According to PBE0, Al2Se2Te (space group I41md) (-3% uniaxial strain along [100]) has a calculated band gap Eg of 3.91 eV.

At the vdW-DF2 level, Mg₄AlSn (space group P4/mmm, No. 123) shows a calculated band gap Eg of 0.00 eV.

According to PET-OMat-S (machine-learned potential), MgZn₅S₃Se₃ (space group P3m1, No. 156) has a heat of formation of -0.85 eV atom⁻¹.

According to MACE-MPA-0 (machine-learned potential), Ta₄AuC₂S (space group P-6m2, No. 187) (remark: doubtful: it relaxed to a cell whose proportions differ from the given one's by over 8%) has a volume per atom of 14.4 Å3/atom.